Computed values

[r2SCAN+D4] Cd4Zn4Se7Te (Pm), In substituting for Zn (site 4 of 4), 1 in 8 (remark: doubtful: the moment doesn't fit the electron count, so bands are partly filled on this k-mesh): computed widest band gap in the vicinity of the Fermi level = 0.669 eV, computed ε(lowest unoccupied) − ε(highest occupied) = 0.000 eV
[r2SCAN+SOC] Pt5Cu4 (I4/mmm) (remark: doubtful: it includes the strain energy of another functional's geometry): E_f = -0.11 eV per atom
[PBEsol] Zr₃TiN₄ (zirconium titanium nitride) (No. 12), O incorporated on the N sublattice (next to 2 Ti and 4 Zr), 25% O: D(E) averaged from about 0.4 eV below to about 0.4 eV above E_F = 0.390 states/eV per atom
[PBEsol] NbNiSi (niobium nickel silicide) (No. 129): B_0 = 219 GPa